Formula	Symmetry	System	Method	HSE06 band gap of the free-standing monolayer [eV]
rhombohedral Ga2S3	No. 166	-	the single-layer tool (HSE06, on r²SCAN+rVV10's structure)	1.32
2H-WSe2	No. 194	-	hybrid DFT (HSE06)	2.15
monoclinic Bi3AsS6	No. 11	-	the single-layer tool (HSE06, on r²SCAN+rVV10's structure)	1.69
1T-HfS2	-	orbitals: Hf S	the single-layer tool (HSE06, on r²SCAN+D3's structure)	2.15